{"formula": "Mo2Nb2SrK3O12", "sg": "#15", "case": "double counting: following, bands: r2scan, kelvin: 600", "xc": "r²SCAN+DMFT at 600 K", "DMFT magnetic-ion character of the band-edge states (lesser of the two edge values, 0 if there is no gap or a broad band defines it) [%]": 0.00}
{"formula": "Mn6TaTi", "sg": "#225", "xc": "DFT (r2SCAN)", "mass density [g/cm³]": 7.99, "signed distance to the hull of all other phases (positive above) [meV/atom]": 92, "energy of cohesion [eV per atom]": 3.99, "D(EF) [per eV per atom]": 0.66}
{"formula": "Fe5Ti4Gd(211) surface", "sg": "#83", "xc": "DFT (r2SCAN)", "surface energy per unit area [J m-2]": 1.70}
{"formula": "OsFe2MnTaGe(100) surface", "sg": "#36", "xc": "r²SCAN+rVV10", "work function [eV]": 4.22}